Simulation summary

When the band of the Si-H stretch of SiH bonded to three Si (2 modes per cell) beside the reacting site before the step SiH2Cl2(g) → SiH2Cl* + Cl* (at two bonded surface atoms (bare Ge and bare Ge)) on otherwise hydrogen-covered silicon (110) face (1.3 nm² supercell) is calculated with rev-vdW-DF2 (remark: not checked against measurements), the infrared intensity (per cell, field normal to the surface) is 25 km/mol.